Simulation summary

Q: What does harmonic transition-state theory on r²SCAN+rVV10//rev-vdW-DF2 give for the reaction Ir(C2H4)2(acac)* → Ir(C2H4)(acac)* + C2H4* on Ir(111) precovered with 2.5 acac per nm² (1.61 nm² cell, acac: acetylacetonate) (remark: the same calculation in rev-vdW-DF2 missed its lab check on clean surfaces' barriers; the barrier may be far too high, as the path may not begin at the reactant's lowest pose; may be too fast, as any rise to the separated fragments isn't counted)?
A: The log10 of the forward rate constant in s⁻¹ at 200 °C is -2.5, the log10 of the forward rate constant in s⁻¹ at 300 °C is -0.2, the log10 of the forward rate constant in s⁻¹ at 400 °C is 1.4 and the decadic logarithm of the reactive sticking coefficient at 300 °C in the absence of blocking by the layer is -9.3.

Q: What does harmonic transition-state theory on r²SCAN+rVV10//rev-vdW-DF2 give for the reaction MoH2Cp2* → MoHCp2* + H* on Mo(110) precovered with 1.1 (Cp) per nm² (supercell area of 1.75 nm²) (remark: the same calculation in rev-vdW-DF2 missed its lab check on clean surfaces' barriers; an adsorbate's ring lies on the surface, and has nearly left its metal; it may split as it lands; may be too fast, as any rise to the separated fragments isn't counted)?
A: The log10 of the forward rate constant in s⁻¹ at 200 °C is 12.0, the log10 of the forward rate constant in s⁻¹ at 300 °C is 12.2 and the log10 of the forward rate constant in s⁻¹ at 400 °C is 12.4.

Q: What does harmonic transition-state theory on rev-vdW-DF2 give for the reaction Al(CH3)* → Al* + CH3* on Al/Rh-terminated RhAl(110) precovered with 5.9 P per nm² (supercell area of 1.01 nm²) (remark: this method missed its lab check on clean surfaces' barriers; the surface itself rearranges; the barrier may be too low, as DFT didn't follow the whole path)?
A: The log10 of the forward rate constant in s⁻¹ at 200 °C is -2.5, the log10 of the forward rate constant in s⁻¹ at 300 °C is 0.1, the log10 of the forward rate constant in s⁻¹ at 400 °C is 1.9 and the 300 °C reverse rate constant per site at unit coverages, log10(k/s⁻¹) is 2.1.

Q: What does harmonic transition-state theory on optB88-vdW//rev-vdW-DF2 give for acac ligand detachment from Rh(acac)3* to give Rh(acac)2* + acac* on Rh(211) with O preadsorbed at 5.6 × 10¹⁴ atoms/cm² (1.78 nm² cell, acac: acetylacetonate) (remark: the same calculation in rev-vdW-DF2 missed its lab check on clean surfaces' barriers; DFT didn't follow the whole path; may be too fast, as any rise to the separated fragments isn't counted)?
A: The log10 of the forward rate constant in s⁻¹ at 200 °C is 3.3, the log10 of the forward rate constant in s⁻¹ at 300 °C is 5.2 and the log10 of the forward rate constant in s⁻¹ at 400 °C is 6.6.